PBE0-D3(BJ) gives the gas-phase reaction GeMe3Et → GeHMe3 + C2H4 (remark: not checked against measurements) an enthalpy of reaction at 298 K of 128.8 kJ/mol and an entropy of reaction, ΔS_rxn (T = 298 K, P = 1 bar) of 143 J/(mol K).